Calculated properties

compound	symmetry	system	theory	vacancy-induced change in total magnetic moment [μB]
Bi₃SbS₆	R3̄m	neutral V_Sb	r2SCAN+rVV10	0.00
Ir₂Sc₂La₃SrO₁₂	P1	neutral V_O	r²SCAN	-0.02
barium vanadate chloride	P6₃/m	neutral Vac_O	r2SCAN+U	0.00
MgAg₂SiSe₃S	Cm	neutral V_Ag	r²SCAN	0.00
Bi₂Sr₅Te₂	Cmcm	neutral V_Te	r2SCAN+rVV10	0.00
Zr15GeO32	P1	neutral O vacancy	r²SCAN	0.00
ZrNpC₂	R3̄m	neutral V_C	r²SCAN	1.77
KBaHfWO6	F-43m	neutral O vacancy	r²SCAN	0.13
BeLi₂O₂	I4̄2d	neutral V_O	PBE0	0.00
YIn₅B₆O₁₈	P3̄	neutral V_O	r²SCAN	0.00
LaFeGe2	P-1	neutral Fe vacancy	r²SCAN	2.59
CdGa32Al3N36	P3	neutral N vacancy	r²SCAN	0.63